Calculated properties

Formula  Symmetry  Theory  Remark  Result
PbPd6Se2  I4mm  linear response in PBEsol  -  λ 0.43
LiCu3S2  P-4m2  HSE06  -  atomic volume 14 Å³/atom
Heusler MgPd2Sb  -  r2SCAN  -  magnetization M 0.0 μB per atom
O2Sb2Se3Sr2  C2/m  G0W0@r2SCAN (with r2SCAN's spin-orbit coupling added)  -  minimum vertical band gap from one-shot GW with spin-orbit coupling 1.52 eV; theoretical direct QP gap minus fundamental QP gap (G_0W_0, SOC included) 0.09 eV
H3Y2  P42/mcm  r2SCAN  -  ξ_clean (r²SCAN) 952 nm; clean-limit London penetration depth (r2SCAN) 80 nm; λ⟨ω²⟩ (r2SCAN) 1489 meV²; ω_log (r2SCAN) 23.7 meV; clean-limit depairing current density 2 MA/cm²
Cl6CuHoSn  R3  HSE06  4f levels left out  theoretical band gap Eg 4.0 eV
BiHfNi  F-43m  LDA  -  density 12.94 g cm⁻³; density of states at the Fermi energy 0.57 per eV per atom
S2SnZn  Pnma  r2SCAN  -  density 4.50 g cm⁻³; signed distance to the hull of all other phases (positive above) 46 meV per atom; atomisation energy per atom 3.35 eV/atom
K2Ga3Se4  P-6m2  r2SCAN+rVV10  -  atomic volume 27 Å³/atom
F6Mg2NaRb  Amm2  r2SCAN  -  theoretical band gap Eg 7.6 eV
BeCaO4Si  I-4  r2SCAN  -  r2SCAN-calculated ε_inf 2.77
NaPd2S3  P63mc  HSE06 with spin-orbit coupling  -  offset of the lowest direct bandgap above the fundamental bandgap (HSE06 hybrid functional with spin–orbit interaction) 0.03 eV; decrease in the HSE06 bandgap on including SOC 0.03 eV